Simulation summary

| Crystal | Space group | Theory | Result |
|---|---|---|---|
| L10 GaMn (101) surface | P4/mmm | r²SCAN | surface energy γ 1.14 J m⁻² |
| HgPSb | I212121 | r²SCAN | net magnetization 0.00 Bohr magnetons per atom |
| CaSbF5 | Pbcm | r²SCAN | formation energy from the elements -3.23 eV per atom |
| CoSSe (201) surface | P213 | r²SCAN | surface energy γ 0.72 J m⁻² |